Computed values

LaTiZnGe2 [I-4m2] by r2SCAN → magnetic moment 0.2 μB per atom
trigonal AlAsSnSe [P3m1, No. 156] by PBEsol → calculated smallest direct gap 0.594 eV